DFT results

Formula; Space group; Theory; Bulk modulus B_0 [GPa]
BeCd₃TeS₃; R3m, #160; PET-MAD-S 1.6 (machine-learned potential); 59
NbRuNiCu; Pmmm, #47; hybrid DFT (HSE06); 228
CaMgGe; P6₃/mmc, #194; SevenNet-0 (machine-learned potential); 44
Mg₂Cd₂Se₃S; Pmm2, #25; DFT (PBEsol); 71
Ti₃Ni₂Ga; P4/mmm, #123; MACE-MPA-0 (machine-learned potential); 128
Zr₂GeS₅Te; Cm, #8; rVV10; 29
MoPt2Ni; P4/mmm; hybrid DFT (HSE06); 261
CdGaSbSe; R3m; PET-OMAD-S (machine-learned potential); 49
Zr₆InGa₂N₃; C2/m, #12; MACE-MPA-0 (machine-learned potential); 123
CuIn₂; Fm-3m, #225; DFT (r2SCAN); 70
RhNiIn2; Fm-3m; PET-OMat-S (machine-learned potential); 128
CdZn₂SeTe₂; P3m1, #156; DFT (PBEsol); 50
SrIrZn₂; R3m, #160; DFT (PBEsol); 68
InGa3As3Sb; Pm; DFT (PBEsol); 59
Cd2SrWO6; C2/m; DFT (PBEsol); 119
RbK₂LuBr₆; R3, #146; DFT (PBEsol); 14